Calculated properties

BeZn2Se2Te(11-20) surface (P3m1), thickness t = 8.0 Å / r²SCAN+D3(BJ) / conduction band minimum below the vacuum level: 3.24 eV
Ag5Te2Se (C2/c) / PET-MAD-S 1.6 (machine-learned potential) / volume: 26.5 Å³ per atom
gunningite (H2ZnSO5), neutral O vacancy (next to 1 H and 1 S), 36 atoms/cell / HSE06 / calculated maximum gap around the Fermi energy: 5.371 eV / calculated energy of the lowest unoccupied state relative to the highest occupied state: 5.371 eV
Ni2AlP(010) surface (P2_1/c), thickness t = 5.4 Å / PBEsol+DMFT / largest persistent d-electron local moment in the paramagnet: 0.053 μ_B / maximum instantaneous local moment of a d shell: 1.000 μ_B / mass enhancement factor: 1.177
stillwellite-type SrBPO5 (P3221) / TM / calculated E_gap: 5.50 eV
HgIn2PbICl3 (Cm) / r2SCAN / ρ: 5.629 g/cm³ / mean nearest-neighbour (NN) spacing: 3.038 angstrom / cell length a: 13.12 angstrom / unit-cell parameter b: 4.397 angstrom / unit cell dimension c: 9.591 angstrom / ∠(a, c) of the conventional cell: 111.8 °
Ta4NbCN4 (P3m1), neutral Ta on the Nb site, 40 atoms/cell / PBEsol / DOS near EF (about ±0.4 eV): 0.312 states/eV per atom
D019 MoIr3, Zn substituting for Ir, substituted fraction x = 1/18 / SOGGA / DOS near EF (about ±0.4 eV): 0.652 states/eV per atom
AgCu6 (R-3), neutral Cu-on-Ag antisite, 28-atom cell, Cu-rich / MACE-MPA-0 (machine-learned potential) / E_f: 0.10 eV
IrCo2 (C2/m) / PBEsol / cell length a: 9.264 angstrom / unit-cell parameter b: 2.606 angstrom / unit cell dimension c: 6.038 angstrom / ρ: 14.65 g/cm³ / mean nearest-neighbour (NN) spacing: 2.479 angstrom / ∠(a, c) of the conventional cell: 105.3 °
TaNbW4(11-20) surface (P-3m1), thickness t = 6.8 Å / HSE06 / work function Φ: 4.82 eV
WRh2Cu(100) surface (I4/mmm), thickness t = 5.8 Å / PBEsol / calculated E_gap: 0.00 eV
Mg3RuZn8 (P3m1) / r2SCAN / DOS near EF (about ±0.4 eV): 0.234 states/eV per atom
NbCoGe(11-20) surface (P6_3mc), thickness t = 4.0 Å / PBEsol / surface energy per unit area: 2.22 J/m²
KScSe2(11-20) surface (R3m), thickness t = 9.8 Å / optB88-vdW / ionization potential (IP): 4.46 eV
Mg5S4Se (I4/mmm) / PBEsol / lowest ω_opt(Γ) (< 0 if imaginary): 76.49 cm-1 / relative permittivity εr (electronic contribution, averaged over directions): 5.697 / long-wavelength index of refraction (isotropic average): 2.387 / ne − no: -0.007
RhGaSe3, neutral Rh vacancy in a sheet, 20 atoms/cell / r2SCAN (remark: doubtful) / ionization potential (IP): 5.65 eV
Ag4Cu (R-3m), (10-11) surface, 9.8 Å film / HSE12s / work function Φ: 4.08 eV
Mo3Cr4 (I4/mmm), (110) surface, 6.3 Å film / PBEsol / work function Φ: 4.79 eV
Ag3SiTe4 (Pmn21) / HSE06 / DOS near EF (about ±0.4 eV): 0.415 states/eV per atom
In2Al4As3Sb3 (Cm) / PBEsol / ΔHf: -0.19 eV atom⁻¹
NaCaYF6 (P3), neutral F vacancy (next to 1 Ca, 8 F, 1 Na and 2 Y), 27 atoms per supercell, pure elements as reference / HSE06 / E_f: 6.76 eV
half-Heusler ErPdBi / HSE12s / total magnetic moment per atom: 1.01 Bohr magnetons per atom
V2Mo2Ge3Si5 (Amm2), W substituting for vanadium (next to 3 Ge and 7 Si), substituted fraction x = 1/6 / rev-vdW-DF2 (remark: doubtful: it includes the strain energy of another functional's geometry) / substitution energy E_sub: 0.28 eV
Ga3PAs2 (C222) / HSE06 / calculated maximum gap around the Fermi energy: 1.797 eV / calculated energy of the lowest unoccupied state relative to the highest occupied state: 1.797 eV
PdAu3In (Cmcm), (010) surface, 10.7 Å film / HSE06 (remark: doubtful: it includes the strain energy of another functional's geometry) / surface energy per unit area: 0.99 J/m²
MgCd3Te4(010) surface (Cm), thickness t = 11.5 Å / HSE06 / ionization potential (IP): 5.98 eV
Ga3Al3As5Sb (Pm) / r2SCAN / cell length a: 7.047 angstrom / unit-cell parameter b: 4.072 angstrom / unit cell dimension c: 9.961 angstrom
KRhSe2(11-20) surface (R3m), thickness t = 9.6 Å / r²SCAN+D3(BJ) / conduction band minimum below the vacuum level: 3.42 eV
Sr2WO4 (Fmmm) / HSE06 / calculated E_gap: 0.00 eV
EuHg (Pm-3m), (110) surface, 5.4 Å film / HSE06 / spin polarization P close to the Fermi level: 9.15 % / largest single-site spin moment (m_max): 7.041 μ_B
Sc2AgGa (Fm-3m), Pt substituting for Ga, 1 in 8 / r2SCAN / DOS near EF (about ±0.4 eV): 0.681 states/eV per atom